Calculated properties

| formula | symmetry | system | method | work function [eV] |
|---|---|---|---|---|
| orthorhombic cobalt diselenide (010) surface | Pnnm | 14.3-Å-thick slab | r2SCAN | 5.24 |
| monoclinic VNiGe (010) surface | P2₁/m | 10.1-Å-thick slab | HSEsol+SOC | 4.71 |
| orthorhombic Mo₃GeSi₅ (110) surface | Imm2 | 12.2-Å-thick slab | r2SCAN | 4.53 |
| tetragonal HfNbPd (100) surface | P4/nmm | 8.5-Å-thick slab | HSE06 | 3.54 |
| ScNi2Ga | Fm-3m | (110) surface, 4.2 Å film | BEEF-vdW | 3.64 |
| rhombohedral MgLaAu₄Zn₂ (101̄0) surface | R3̄m | 3.9-Å-thick slab | HSE06 | 3.96 |
| tetragonal Hf₆MoAl (100) surface | I4/mmm | 6.8-Å-thick slab | r2SCAN | 4.13 |
| rhombohedral PdSnSe₂ (112̄0) surface | R3̄m | 3.9-Å-thick slab | HSE06 | 4.68 |
| trigonal TlCrVI₆ (112̄0) surface | P312 | 7.1-Å-thick slab | LDA | 5.15 |
| monoclinic La₃Pt₂Cu₄ (001) surface | C2/m | 8.0-Å-thick slab | BEEF-vdW | 3.45 |
| orthorhombic NbCoP (100) surface | Pnma | 9.1-Å-thick slab | HSEsol | 4.83 |
| orthorhombic Ga₂AlN₂As (100) surface | Imm2 | 5.1-Å-thick slab | PBEsol | 4.26 |